{"compound": "Rb2LiBr3", "space_group": "Cmcm", "method": "r2SCAN+rVV10", "theoretical electronic band gap [eV]": 4.96}
{"compound": "O2H4SeBr2", "space_group": "P1", "method": "r2SCAN+D4", "theoretical minimum direct band gap [eV]": 0.77}